Simulation summary

The (100) facet of PbPdO₂ (lead palladium oxide) in Imma was studied in r²SCAN (remark: on (100), nearest to O), where its Ea(H₂(g) dissociative adsorption, r2SCAN) equals 0.68 eV, its DFT-r2SCAN reaction barrier for H₂ dissociation from the adsorbed molecular precursor equals 0.75 eV and its ETS for H₂ dissociation in r2SCAN equals 0.68 eV.
Within r²SCAN, beta′-Mg₇Y(001) surface (remark: on (001), with the saddle 0.01 eV below the gas) is found to have an Ea(H₂(g) dissociative adsorption, r2SCAN) of 0 eV.
Within r²SCAN, B₂Mg₃O₂(10-17) surface in R-3m (remark: on (10−17), with the saddle 0.19 eV below the gas) is found to have an Ea(H₂(g) dissociative adsorption, r2SCAN) of 0 eV.
Within r²SCAN, AlBr₃La₂Nd(100) surface in P4/mmm (remark: on the LaNdAlBr side of (100), nearest to Al and Nd) is found to have an Ea(H₂(g) dissociative adsorption, r2SCAN) of 0.23 eV, a DFT-r2SCAN reaction barrier for H₂ dissociation from the adsorbed molecular precursor of 0.46 eV, an ETS for H₂ dissociation in r2SCAN of 0.23 eV and a r2SCAN dissociative adsorption energy of H₂ (adjacent fragments) of -0.16 eV.
BaLaNO₃Si(101) surface in Pnma was studied in r²SCAN (remark: on (101), with the saddle 0.08 eV below the gas), where its Ea(H₂(g) dissociative adsorption, r2SCAN) equals 0 eV.